DFT results

## m-hafnium(IV) oxide, Ca–C complex (Ca_Hf–C_O), most stable geometry for each charge state
r2SCAN meta-GGA results
remark: the pair may not be bound; its two charges lie on unlike sites or axes; not checked against measurements
(3−/−) transition level above the valence band: 2.91 eV
linear pressure coefficient of ε(-1/-3) − E_VBM: 18 meV/GPa
pressure coefficient of the (-1/-3) transition level relative to the conduction band, as depth below the CBM: -13 meV/GPa

## wurtzite GaN in P63mc, Zn on Ga's site next to interstitial F, in its lowest form at each charge
DD-r2SCAN results
remark: the pair may not be bound; not checked against measurements
(2−/−) double acceptor level above the valence band: 1.72 eV
linear pressure coefficient of ε(-1/-2) − E_VBM: -5 meV/GPa
pressure coefficient of the (-1/-2) transition level relative to the conduction band, as depth below the CBM: 42 meV/GPa

## cubic Ga₇AlAs₈ in F-43m, Cd on the Ga site, site 24g of an ordered alloy, 4 As neighbours, ⟨d⟩ = 2.46 Å
DD-RSH-CAM + a hydrogenic model with r2SCAN's band mass results
remark: spin-orbit coupling matters here, and is left out; this method missed its lab check
acceptor ionization energy (−/0): 0.04 eV
(−/0) acceptor level below the conduction band: 1.67 eV

## alpha-quartz silicon(IV) oxide in P3₂21, F–Hf complex (Fᵢ–Hf_Si), net magnetization 0 μB (q = +1), 1 μB (q = 0), metastable geometry for q = +1
HSE06 hybrid DFT results
remark: the same atoms are lower as another defect
(0/+) donor level above the valence band: 0.34 eV
donor ionization energy (0/+): 7.48 eV